Computed values

Calculations on a neutral Cu interstitial in Zr2TiS6 [P-3m1] (36-atom cell) with HSE06+D3(BJ) yield a calculated largest gap near E_F of 0.971 eV and a calculated HOMO-LUMO energy gap ΔE_HL of 0.000 eV.